compound	symmetry	theory	formation energy [eV/atom]	observed
AlB2-type TaB2	P6/mmm	HSEsol	-0.8	formation enthalpy -209.2 kJ/mol (hexagonal, 298 K)
trigonal dichromium nitride (Cr2N)	#162	vdW-DF3-opt2	-0.5	formation enthalpy -31 kcal/mol (hexagonal close-packed, N superlattice, 298 K)